TcUC₂ (space group Pnma, no. 62) by r²SCAN+SOC → electronic DOS in a window of about ±0.4 eV centered on the Fermi energy 1.125 states/eV per atom
Mg2La3Al7 (space group R-3m) by TASK → electronic DOS in a window of about ±0.4 eV centered on the Fermi energy 0.356 states/eV per atom
Co₃Si₂Ge (space group P3̄m1, no. 164) by r2SCAN (remark: doubtful) → electronic DOS in a window of about ±0.4 eV centered on the Fermi energy 0.406 states/eV per atom
BeNi2Si (space group P4/mmm), neutral Be vacancy, 32-atom cell by r2SCAN → electronic DOS in a window of about ±0.4 eV centered on the Fermi energy 0.451 states/eV per atom
RuO₂ (space group Pa3̄, no. 205), Au_Ru, 1 in 16 by OFR2 → electronic DOS in a window of about ±0.4 eV centered on the Fermi energy 0.506 states/eV per atom
Pt₂Ni₆La₄SiGe₇ (space group I4̄2m, no. 121) by r²SCAN+rVV10 → electronic DOS in a window of about ±0.4 eV centered on the Fermi energy 0.565 states/eV per atom, La₂Ni₃PtGe₄–La₂Ni₃PtSi₄ mixing energy (P4̄m2 endmembers as reference) 2.698 meV atom⁻¹
3R-TaSe₂, Bi_Ta, 6.25% Bi by r²SCAN+D3(BJ) → electronic DOS in a window of about ±0.4 eV centered on the Fermi energy 0.475 states/eV per atom
Fe3Ge (space group Fm-3m), Ag substituting for Ge, 1 in 8 by r2SCAN → electronic DOS in a window of about ±0.4 eV centered on the Fermi energy 0.801 states/eV per atom, spin polarization near E_F -54.44 %, total magnetization of the cell 59.68 μB, maximum spin magnetic moment on a single atom 2.730 μB